K5CoO2S [#123] | r²SCAN+rVV10 | V/N: 25.9 A^3/atom
CsErNb6Br18 (cesium erbium niobium bromide) [#163] | r²SCAN+rVV10 | Bader volume averaged over Cs sites: 41.6 Å³ | Bader volume averaged over Er sites: 15.5 Å³ | Bader volume averaged over Nb sites: 14.7 Å³ | Bader volume averaged over Br sites: 32.4 Å³
Ra4LuMn3O12 (radium lutetium manganese oxide) [#166] | r²SCAN+U | ρλ along the worst axis: 94.2 ×10⁻¹⁶ Ω m² | spin polarisation of the current: 98 %
GdPd2Si (gadolinium palladium silicide) [#62] | r2SCAN meta-GGA | closest Pd–Si contact distance: 2.49 angstrom | closest Gd–Pd contact distance: 2.97 angstrom